Computed values

Ba1 Ca1 Fe1 N2 [C2/m]; PBEsol+SOC (remark: not the ground state); mean density of states in a window of roughly ±0.2 eV centred on E_F: 0.320 states/eV per atom; maximum local spin moment: 1.607 Bohr magnetons; magnitude of the largest atomic orbital magnetic moment: 0.044 Bohr magnetons
La1 Sc2 Y2(101) slab [P4/mbm], 11.5 Å film; r²SCAN; mean density of states in a window of roughly ±0.2 eV centred on E_F: 1.470 states/eV per atom
Nb1 S8 Sn3 [P2/m], nanosheet, 2 layers; rVV10 (remark: doubtful: the cells may differ in a second way, such as a distortion that only some of them made, so their differences needn't come from the stated change); mean density of states in a window of roughly ±0.2 eV centred on E_F: 0.188 states/eV per atom
Au2 Cs1 K2, (100)-cut slab, about 10 Å thick (on the ordered crystal's own axes); GGA-PBEsol; mean density of states in a window of roughly ±0.2 eV centred on E_F: 0.494 states/eV per atom